{"compound": "NaCl-type ScSb", "method": "r2SCAN", "density ρ [g/cm³]": 5.419, "mean nearest-neighbour distance [Å]": 2.945, "unit cell dimension a [Å]": 5.890, "mean distance between the antimony site and the 6 closest atoms [Å]": 2.945, "lab value": "a = 5.852 Å (NaCl type)"}